Simulation summary

orthorhombic CrB4(101)/hexagonal InN(10-10) junction
functional: r²SCAN+rVV10
remark: this method failed a lab check: work of separation
work of separation: 2.69 J/m2